Simulation summary

HSE12s gives TaRu5 in Cmmm (remark: without LO-TO splitting) a highest Γ-point phonon frequency of 256 cm-1.
rev-vdW-DF2 gives chlorogermane in Cmc2_1 (under 3 GPa pressure) (remark: without LO-TO splitting) a highest Γ-point phonon frequency of 2160 cm-1.
DFT-LDA predicts that PbAt2 in P6_3mc (uniaxial strain ∥ [11-20]: +1.2%) (remark: without LO-TO splitting) has a highest Γ-point phonon frequency of 114 cm-1.
GGA-PBEsol predicts that Mo3WN4 in P-6m2 (remark: without LO-TO splitting) has a highest Γ-point phonon frequency of 597 cm-1.
SevenNet-0+D3(BJ) (machine-learned potential) predicts that xenon dibromide in I4/mmm (remark: doubtful: it relaxed to a cell whose proportions differ from the given one's by over 8%; without LO-TO splitting) has a highest Γ-point phonon frequency of 351 cm-1.
When unstrained BiFeO3 (rhombohedral R3c) is measured, the highest zone-centre phonon is 525 cm⁻¹ (bulk sample, E mode, Raman spectroscopy). r2SCAN meta-GGA gives rhombohedral BiFeO3 in R3c (-2% biaxial strain in the (0001) plane) (remark: without LO-TO splitting) a highest Γ-point phonon frequency of 654 cm-1.
r2SCAN meta-GGA gives KInS2 in R3m (remark: without LO-TO splitting) a highest Γ-point phonon frequency of 290 cm-1.
Experimentally, PtO2 (α, P-3m1) has a highest zone-centre phonon of 560 cm⁻¹ (Eg, highest of Raman-active modes only, Raman scattering). GGA-PBEsol predicts that beta-PtO2 in Pnnm (remark: without LO-TO splitting) has a highest Γ-point phonon frequency of 704 cm-1.